Calculated properties

At the RPBE//rev-vdW-DF2 level, the decomposition of surface-bound PF₂O to surface-bound PF₂ and oxygen adatom on Rh(111) shows a forward barrier E_a,fwd, referenced to the adsorbed reactant of 1.60 eV.
At the RPBE//rev-vdW-DF2 level, dissociation of adsorbed cyclo[CCCH₂CH₂CHCHCH₂CH₂] into cyclo[CCCH₂CH₂CHCHCH₂CH]* and H* on Ru(0001) shows a forward barrier E_a,fwd, referenced to the adsorbed reactant of 0.49 eV.
According to rev-vdW-DF2, the decomposition of surface-bound MoO₂F to surface-bound MoO₂ and fluorine adatom on Mo(111) (remark: this method missed its lab check; the saddle has no imaginary mode on a rigid slab) has a forward barrier E_a,fwd, referenced to the adsorbed reactant of 0.29 eV.
At the rev-vdW-DF2 level, the decomposition of surface-bound CH₃N(CH₂)NH₂ to surface-bound CH₂N(CH₂)NH₂ and hydrogen adatom on Ir(111) (remark: this method missed its lab check) shows a forward barrier E_a,fwd, referenced to the adsorbed reactant of 0.75 eV.
According to optB88-vdW//rev-vdW-DF2, the decomposition of adsorbed Al(CH₃CH(CH₂)CH₃)(acac) to adsorbed Al(acac) and CH₃CH(CH₂)CH₃ fragments on RhAl(110) with Al/Rh termination (acac: acetylacetonate) (remark: the same calculation in rev-vdW-DF2 missed its lab check) has a forward barrier E_a,fwd, referenced to the adsorbed reactant of 0.98 eV.